Simulation summary

With rev-vdW-DF2, we obtain for the tin oxide Sn$_{5}$O$_{6}$ [P2$_{1}$/c, No. 14] (uniaxial strain ∥ [001]: +3.6%) a lattice constant a of 13.71 Å, a lattice constant b of 4.798 Å, a lattice constant c of 6.055 Å, a density of 5.761 g/cm³, a mean distance to the nearest neighbour of 2.100 Å and a shortest distance from O to its first shell of neighbours of 2.094 Å.
Calculations on cubic spinel cadmium indium oxide with DFT (PBE) (remark: without LO-TO splitting) yield a top optical phonon of 561 cm-1.
With rVV10, we obtain for MoSTe [R3m, No. 160] (uniaxial strain ∥ [1$\bar{1}$00]: +1%) (remark: without LO-TO splitting) a top optical phonon of 388 cm-1.
Calculations on SiGe [R3m] with DFT (PBEsol) yield a mean electron mass of 0.27 m_e.